At the transition-state theory on ωB97M-V//r2SCAN+rVV10 level, the reaction Ru(tmm)(CO)3 → Ru(tmm)(CO)2* + CO (Ru(tmm)(CO)3 = tricarbonyl(trimethylenemethane)ruthenium) at a full inhibitor layer of butanoic acid (bound by nPrCOOH + OH* → C4H7O2* + H2O; 3.4 per nm²), less one molecule per cell, on amorphous SiO₂ surface with an OH density of 4.1 nm⁻² (A = 1.45 nm², P = 10 Pa) (remark: not checked against measurements; an unconfirmed saddle; one patch of a glass that a learned potential made; the slab has a lower form; with estimated vibrations) shows a lg(r_net / s⁻¹) per site, competing pathways excluded, T = 150 °C of -12.4, a lg(r_net / s⁻¹) per site, competing pathways excluded, T = 250 °C of -10.4 and a lg(r_net / s⁻¹) per site, competing pathways excluded, T = 350 °C of -9.0.